DFT results

We ran r²SCAN+rVV10 on a neutral Se interstitial in Cs<sub>2</sub>MnSe<sub>2</sub> in Ibam, No. 72 (pure-element reservoirs, 30-atom supercell) (remark: not the ground state; doubtful: it includes the strain energy of another functional's geometry) and found that its defect formation energy is 0.3 eV.
We ran PBEsol on La<sub>2</sub>CoNiN in P4/mmm, No. 123 and found that its a is 5.117 Å, its length of lattice vector c is 3.508 Å, its ρ<sub>calc</sub> is 7.403 g/cm³, its avg. NN distance r<sub>NN</sub> is 2.345 Å and its average distance from La to its 2 nearest neighbors is 2.558 Å.